Computed values

[MVS] rhombohedral LaCuO3, substitutional Ta on the Cu site (Ta_Cu), sublattice concentration 1/8: density of states within about 0.4 eV of the Fermi energy = 0.264 states/eV per atom
[SG4] monoclinic NiV2Se4 in C2/m, #12, (010) face, 6.7 Å thin film: density of states within about 0.2 eV of the Fermi energy = 0.889 states/eV per atom
[PBEsol] orthorhombic Ca2PtPd3Ga4 in C222, #21, substitutional Zn on the Ga site (Zn_Ga) (site 2 of 3), sublattice concentration 1/12: density of states within about 0.4 eV of the Fermi energy = 0.446 states/eV per atom
[r2SCAN] Bi3AsSe2 in C2/c, (010) surface, 13.8 Å film: workfunction = 3.47 eV
[r2SCAN+SOC] MgCuSnS4 in Imma, Zn substituting for Mg, 1 in 4: density of states within about 0.4 eV of the Fermi energy = 0.636 states/eV per atom
[vdW-DF-C09] rhombohedral Ca4Tl4S4BrCl3 in R3m, #160: hole effective mass (harmonic mean over directions) = 0.621 m₀
[PBEsol] cubic SrAu4In in F-43m, #216, substitutional K on the Sr site (K_Sr), 25% K doping: 193 nm extinction coefficient = 1.496
[PET-MAD-S 1.6 (machine-learned potential)] tetragonal ZnGa8Al2 in P4/mmm, #123, neutral Ga vacancy (V_Ga) (site 2 of 3), 33-site supercell, all Δμ = 0 relative to the elemental phases: formation enthalpy = 0.05 eV
[SevenNet-0 (machine-learned potential)] cubic Sc3GaO in Pm-3m, #221, neutral Ga antisite on the Sc site (Ga_Sc), 40-site supercell, all Δμ = 0 relative to the elemental phases: formation enthalpy = 1.11 eV
[PBEsol+DMFT] rhombohedral InCr3VTe8 in R3m, #160, neutral Cr antisite on the Te site (Cr_Te) (next to 3 Cr and 1 In), calculated in a cell of 26 atoms: largest persistent d-electron local moment in the paramagnet = 4.701 μ_B, instantaneous d-shell moment (maximum over sites) = 4.737 μ_B
[MS0] cubic BaB6 in Pm-3m, #221, substitutional Ca on the Ba site (Ca_Ba), sublattice concentration 1/8: calculated HOMO-LUMO energy gap ΔE_HL = 0.040 eV
[HISS] tetragonal Ni3ZnAl2 in P4/mmm, #123: density of states within about 0.2 eV of the Fermi energy = 0.305 states/eV per atom
[PET-MAD-S 1.6 (machine-learned potential)] tetragonal Ca2Zn4Ga3Al in P-4m2, #115, substitutional Li on the Zn site (Li_Zn) (site 2 of 3), sublattice concentration 1/16: substitution energy = 0.19 eV
[HSE06] B2 IrAl, substitutional Pd on the Ir site (Pd_Ir), sublattice concentration 1/16: substitution energy = 0.79 eV
[SCAN+rVV10] wolframite-type GaTaO4, (001) face, 5.0 Å thin film (remark: doubtful: it includes the strain energy of another functional's geometry): surface energy = 1.58 J m⁻²
[HSE06] InGaS2 in I4/mcm: calculated energy band gap = 0.49 eV
[BLYP] Ag6Cu3AlIn2 in C2/m (remark: doubtful: it includes the strain energy of another functional's geometry): ΔE_mix vs. P4/mmm Ag2CuAl and P4/mmm Ag2CuIn = 4.646 meV atom⁻¹
[TM] hexagonal CaLaPd4Ga2 in P-6m2, #187, (11-20) face, 10.9 Å thin film (remark: doubtful): density of states within about 0.2 eV of the Fermi energy = 0.582 states/eV per atom
[PBEsol] hexagonal Sc4InBiN2 in P-6m2, #187 (remark: without LO-TO splitting): highest phonon wavenumber at q = 0 (without LO–TO splitting) = 474 cm-1
[r2SCAN+rVV10] naquite (FeSi), (001) face, 8.8 Å thin film: magnetization M = 0.74 μB per atom
[r2SCAN+rVV10] orthorhombic NaNiO2 in Pmmn, #59, (010) face, 11.3 Å thin film (remark: doubtful: a missing or small moment may come from starting with too little spin, or none): workfunction = 4.12 eV
[PBEsol] orthorhombic CoRhCu2Al4 in Cmm2, #35: density of states within about 0.4 eV of the Fermi energy = 0.140 states/eV per atom, ΔE_mix vs. Cmme RhCuAl2 and Cmme CoCuAl2 = 8.701 meV atom⁻¹
[rVV10] HfTiS3Se in Cm, Te substituting for S (site 6 of 6), 1 in 18: calculated HOMO-LUMO energy gap ΔE_HL = 0.148 eV
[TM] triclinic HfSSe in P1, #1, substitutional Sb on the Se site (Sb_Se) (site 1 of 5), sublattice concentration 1/10 (remark: doubtful): total magnetic moment per cell = 0.336 μ_B, maximum atom-resolved spin moment = 0.070 μ_B